First-principles data

compound	space group	system	theory	remark	result
Y₃BiO₇	Pnma, #62	-	HSE06	-	calculated E_gap 3.17 eV
Sr₂CaMoO₆(100) surface	P2₁/c, #14	-	r²SCAN	-	specific surface energy 1.07 J m⁻²
Sc₄AsS₄	I4/m, #87	-	r²SCAN+rVV10	-	mass density 3.53 g/cm3; E_hull (compound itself excluded from the hull) 72 meV/atom; cohesive energy of the solid 5.61 eV/atom; total DOS at the Fermi energy 0.27 per eV per atom
Ti3VIr2O	Fd-3m	-	PBEsol	-	bulk modulus 243 GPa
nickel orthotellurate (Ni₃TeO₆)	R3, #146	-	r²SCAN+U	-	bulk modulus 182 GPa
Nd2YMgO5Cl	P21/c	-	r²SCAN+rVV10	-	mass density 5.88 g/cm3; E_hull (compound itself excluded from the hull) 69 meV/atom
YFe2Si3	P-3m1	-	r²SCAN	-	ΔHf -0.44 eV/atom
Ba₄Ir₆O₁₉	I23, #197	-	r²SCAN+rVV10	-	ΔHf -1.61 eV/atom
Sr₇Bi₂S₁₀	C2, #5	-	r²SCAN+rVV10	-	shear modulus μ 26 GPa; elastic modulus (E) 66 GPa
Cs₂RbAl₂AsSe₃(101) surface	Pnma, #62	-	r²SCAN+rVV10	-	semilocal IP 2.91 eV; EA (semi-local DFT) 0.61 eV
Ta13W6Pb	Cmcm	-	r²SCAN+rVV10	-	ΔHf -0.03 eV/atom
BeAl4P4Se	Pmn21	-	r²SCAN	-	ΔHf -0.77 eV/atom
LiAlGeSiN4	Pc	-	r²SCAN	-	net magnetic moment μ 0.00 μB/atom
CeTh₆HfO₁₆	C2, #5	no spin	r²SCAN	-	ΔHf -4.04 eV/atom
Sc5CoGa2	Pbam	-	r²SCAN	-	shear modulus μ 43 GPa; elastic modulus (E) 109 GPa
CoNi3Pt8	P-3m1	-	r²SCAN	-	mass density 17.55 g/cm3; E_hull (compound itself excluded from the hull) 8 meV/atom; cohesive energy of the solid 5.47 eV/atom; total DOS at the Fermi energy 0.52 per eV per atom
CsNb₁₂C₈Se₈	P3̄m1, #164	-	r²SCAN	-	mean atomic volume 18.8 Å³ per atom
SrLa₅W₂O₁₂Cl₅	P1̄, #2	-	r²SCAN+rVV10	-	mass density 6.10 g/cm3; E_hull (compound itself excluded from the hull) 38 meV/atom; cohesive energy of the solid 6.46 eV/atom
Pa3SbN4	R-3m	-	r²SCAN	-	net magnetic moment μ 0.00 μB/atom
Zr₈Sn₁₅TcO₄₇F	P1, #1	-	r²SCAN	-	ΔHf -2.38 eV/atom
Rh₂Ti₃Cl₁₈	I4₁22, #98	-	r²SCAN+U	-	ΔHf -1.38 eV/atom
Pb₂MgZn₇Sn₂O₈(001) surface	P1, #1	-	r²SCAN+rVV10	-	specific surface energy 0.42 J m⁻²
RbTaMoSeS3	Pmm2	-	r²SCAN+rVV10	-	net magnetic moment μ 0.00 μB/atom
Na₃BO₄	P2₁/c, #14	-	HSE06	-	mean atomic volume 12.3 Å³ per atom
CsHf₈Zr₄N₁₆	R3̄m, #166	-	r²SCAN	-	mean atomic volume 16.4 Å³ per atom
Lu₂MgHfO₆	R3̄, #148	-	r²SCAN	-	net magnetic moment μ 0.00 μB/atom
CuAlSi₂P₄	I4̄, #82	-	HSE06	-	calculated E_gap 1.62 eV
YPb₂Ge(010) surface	Cmcm, #63	-	the study of adsorption in HSE06+D4 (starting from r²SCAN's structures)	-	oxygen adsorption energy E_ads at the HSE06-D4 level -0.02 eV
Dy₂Se₂S	Immm, #71	-	HSE06	4f levels left out	calculated E_gap 1.75 eV
Zr12Au4C9Bi6	P-3	-	r²SCAN	-	mass density 9.38 g/cm3; E_hull (compound itself excluded from the hull) 62 meV/atom; cohesive energy of the solid 5.99 eV/atom; total DOS at the Fermi energy 0.22 per eV per atom
CoAu₂Ge₂	P3̄m1, #164	-	r²SCAN	-	mass density 12.63 g/cm3; E_hull (compound itself excluded from the hull) 223 meV/atom; cohesive energy of the solid 3.66 eV/atom; total DOS at the Fermi energy 0.47 per eV per atom
K₂Pb₂O₃	I2₁3, #199	-	r²SCAN+rVV10	-	net magnetic moment μ 0.00 μB/atom